In4P2AsSb (P-4m2), at 6 GPa
functional: GFN1-xTB (tight binding)
volume: 26.4 Å³ per atom

CaPb2I6 (P3m1), biaxial ε_∥ = +1.5%, (0001) plane
functional: DFT-LDA
mean electron mass: 0.31 electron masses

NiSi2 (nickel disilicide) (Fm-3m)
functional: CHGNet 0.3.0 (machine-learned potential)
elastic constant C11: 94.52 GPa
elastic constant C12: 115.7 GPa
elastic constant C44: -88.15 GPa

Nb2ZrC3 (P-3m1)
functional: GGA-PBEsol
density of states within about 0.2 eV of the Fermi level: 0.308 states/eV per atom
Drude plasma energy (mean over directions): 5.562 eV
Drude plasma energy (in the basal plane): 5.614 eV
Drude plasma energy (along c): 5.457 eV
resistivity times mean free path, ρλ (mean over directions): 10.98 10⁻¹⁶ Ω m²
resistivity times mean free path, ρλ (in the basal plane): 10.84 10⁻¹⁶ Ω m²

MoB2 (molybdenum diboride) (P63/mmc)
functional: vdW-DF
density of states within about 0.4 eV of the Fermi level: 0.292 states/eV per atom

GaBAs2 (R3m)
functional: SevenNet-0 (machine-learned potential)
lowest optical phonon at the zone centre (negative if imaginary): 89.12 cm⁻¹

K6NCl3 (Fm-3m)
functional: PET-MAD-S 1.6 (machine-learned potential)
energy of formation: -1.08 eV per atom

Ni2Co3Si10 (Immm), biaxial ε_∥ = +2%, (001) plane
functional: GGA-PBEsol
density of states within about 0.4 eV of the Fermi level: 0.229 states/eV per atom
energy relative to the unstrained cell: 9.662 meV/atom
mean in-plane stress, positive in tension: 6.347 GPa

Al2PAs (R3m)
functional: PET-OMat-S (machine-learned potential)
remark: without LO-TO splitting
top optical phonon: 408 cm⁻¹

Sb2Te3 (Pnma), -2.4% uniaxial strain along [001]
functional: PBE+D3(BJ)
remark: doubtful: the gap is so narrow that the bands may be inverted
mean electron mass: 0.08 electron masses

HfTaC (P3m1)
functional: MACE-MPA-0 (machine-learned potential)
shear modulus (Hill average): 75.30 GPa
Young's modulus (Hill average): 198.2 GPa
elastic constant C11: 359.4 GPa
elastic constant C12: 121.5 GPa
elastic constant C13: 87.99 GPa
elastic constant C33: 311.7 GPa

AgW (Cmmm)
functional: PET-OMat-S (machine-learned potential)
remark: without LO-TO splitting
top optical phonon: 169 cm⁻¹